At the r2SCAN with HSE06 band edges level, substitutional Fe on the Ta site in argyrodite-type Ag7S6Ta (Pc, No. 7) shows a zero phonon line (hole capture at charge -2) of 1.04 eV, a relaxation energy (hole capture at charge -2) of 0.14 eV, an emission peak if radiative (hole capture at charge -2) of 0.90 eV and an emission width at 300 K (hole capture at charge -2) of 0.20 eV.